Simulation summary

## tetragonal IrLi₄O₅ (#87)
r2SCAN meta-GGA results
energy of formation: -1.61 eV per atom